Simulation summary

| Compound | Space group | System | Method | Remark | Result |
|---|---|---|---|---|---|
| La3Ti2N6 | I4/mmm | - | HISS | - | DOS near E_F (about ±0.4 eV) 0.180 states/eV per atom |
| CdSbO3 | R3 | - | TM | - | average volume per atom 14 A^3/atom |
| Rb₂VCl₃F(1 0 0) surface | Immm | t_film = 4.2 Å | DFT-HSE06 | not the ground state | maximum local spin moment 2.299 μ_B |
| Hf₄CrN₃ | P6₃/mmc | - | DFT-HSE06 | - | maximum local spin moment 3.441 μ_B |
| RbNbI5Cl | P1 | - | DFT-HSE06 | doubtful | electron band mass 1.03 m₀ |
| Ta₂NbP | Cmcm | - | DFT-HSE06 | doubtful: it includes the strain energy of another functional's geometry | formation energy -0.8 eV/atom |
| Y₂MnIr₄Si₃ | P4̄m2 | Zr substituting for Y, 1/8 substitution | DFT-HSE06 | not the ground state; doubtful: the cells may differ in a second way, such as a distortion that only some of them made, so their differences needn't come from the stated change | DOS near E_F (about ±0.4 eV) 0.314 states/eV per atom; spin polarization near the Fermi level 4.21 %; net spin magnetic moment per cell 17.14 μ_B; maximum local spin moment 4.138 μ_B |
| TiAl3-type Pd₃In | - | Re substituting for Pd (site 2 of 2), 1/24 substitution | optPBE-vdW | doubtful: it includes the strain energy of another functional's geometry | substitution energy 2.6 eV |
| K₂TlCl₃(0 0 1) surface | Immm | t_film = 6.7 Å | DFT-HSE06 | - | computed band gap 4.4 eV |
| Ti₃MoCo₂ | P4/mmm | - | MACE-MPA-0 (machine-learned potential) | - | elastic stiffness constant C44 42.28 GPa; ν_H 0.368; aggregate compressional wave velocity V_P 5.700 km/s; S-wave velocity of the polycrystalline material 2.601 km/s; θ_D from the mean sound velocity 361.4 K |
| Rh2PdSn | I4/mmm | - | PET-OMAD-S (machine-learned potential) | - | elastic stiffness constant C44 102.3 GPa; ν_H 0.357; aggregate compressional wave velocity V_P 4.875 km/s; S-wave velocity of the polycrystalline material 2.297 km/s; θ_D from the mean sound velocity 311.2 K |
| Ir₄Rh | I4/m | - | r²SCAN+SOC | - | DOS near E_F (about ±0.2 eV) 0.959 states/eV per atom |